compound	space group	functional	average volume per atom [Å³/atom]
BiTlSe₂	P6₃/mmc	r2SCAN+rVV10	29.5
LaPt2O4	I41/a	DFT-r2SCAN	13.2